Task: estimate the scalar-relativistic Hartree-Fock result for the isolated neutral Cl–Os diatomic system (CM-frame energies, classical scattering off the repulsive wall of the lowest electronic state found) (remark: not checked against measurements).
Answer: momentum transfer cross-section σ_mt at a collision energy of 100 eV 4.15 Å², momentum transfer cross-section σ_mt at a collision energy of 300 eV 2.60 Å², momentum transfer cross-section σ_mt at a collision energy of 1000 eV 1.40 Å² and momentum transfer cross-section σ_mt at a collision energy of 3000 eV 0.720 Å²

Q: What does scalar-relativistic Hartree-Fock give for the isolated neutral Sn–Tl diatomic system (CM-frame energies, classical scattering off the repulsive wall of the lowest electronic state found) (remark: not checked against measurements)?
A: The momentum transfer cross-section σ_mt at a collision energy of 100 eV is 5.95 Å², the momentum transfer cross-section σ_mt at a collision energy of 300 eV is 3.94 Å², the momentum transfer cross-section σ_mt at a collision energy of 1000 eV is 2.28 Å² and the momentum transfer cross-section σ_mt at a collision energy of 3000 eV is 1.27 Å².

Q: What does scalar-relativistic MP2 give for the isolated neutral Ru–Os diatomic system (CM-frame energies, classical scattering off the repulsive wall of the lowest electronic state found) (remark: not checked against measurements; far from CCSD(T), as second order isn't enough)?
A: The momentum transfer cross-section σ_mt at a collision energy of 100 eV is 4.77 Å².

Task: estimate the scalar-relativistic CCSD(T) result for the isolated neutral O–Ag diatomic system (CM-frame energies, classical scattering off the repulsive wall of the lowest electronic state found) (remark: not checked against measurements).
Answer: momentum transfer cross-section σ_mt at a collision energy of 100 eV 2.76 Å², momentum transfer cross-section σ_mt at a collision energy of 300 eV 1.64 Å², momentum transfer cross-section σ_mt at a collision energy of 1000 eV 0.841 Å² and momentum transfer cross-section σ_mt at a collision energy of 3000 eV 0.385 Å²

Q: What does scalar-relativistic MP2 give for the isolated neutral Fe–Sb diatomic system (CM-frame energies, classical scattering off the repulsive wall of the lowest electronic state found) (remark: not checked against measurements; less sure, as one determinant describes the pair poorly)?
A: The momentum transfer cross-section σ_mt at a collision energy of 100 eV is 4.39 Å² and the momentum transfer cross-section σ_mt at a collision energy of 300 eV is 2.79 Å².

Q: What does scalar-relativistic LDA give for the isolated neutral H–B diatomic system (CM-frame energies, classical scattering off the repulsive wall of the lowest electronic state found) (remark: not checked against measurements)?
A: The momentum transfer cross-section σ_mt at a collision energy of 100 eV is 0.349 Å², the momentum transfer cross-section σ_mt at a collision energy of 300 eV is 0.108 Å² and the momentum transfer cross-section σ_mt at a collision energy of 1000 eV is 0.0223 Å².

Q: What does scalar-relativistic LDA give for the isolated neutral K–Ge diatomic system (CM-frame energies, classical scattering off the repulsive wall of the lowest electronic state found) (remark: not checked against measurements)?
A: The momentum transfer cross-section σ_mt at a collision energy of 100 eV is 3.76 Å², the momentum transfer cross-section σ_mt at a collision energy of 300 eV is 2.16 Å², the momentum transfer cross-section σ_mt at a collision energy of 1000 eV is 1.07 Å² and the momentum transfer cross-section σ_mt at a collision energy of 3000 eV is 0.528 Å².

Q: What does scalar-relativistic Hartree-Fock give for the isolated neutral As–Tl diatomic system (CM-frame energies, classical scattering off the repulsive wall of the lowest electronic state found) (remark: not checked against measurements)?
A: The momentum transfer cross-section σ_mt at a collision energy of 100 eV is 4.98 Å², the momentum transfer cross-section σ_mt at a collision energy of 300 eV is 3.24 Å², the momentum transfer cross-section σ_mt at a collision energy of 1000 eV is 1.86 Å² and the momentum transfer cross-section σ_mt at a collision energy of 3000 eV is 1.02 Å².